DFT results

Q: What does PBEsol on HSE06 geometries give for Sr_Zr-Ta_Zr in monoclinic ZrO2 (defect charge -2, electron spin 1/2, point symmetry ~C1)?
A: The net spin on all the O atoms is 0.28 electrons, the net spin on all the Sr atoms is 0.00 electrons, the net spin on all the Ta atoms is 0.46 electrons and the net spin on all the Zr atoms is 0.26 electrons.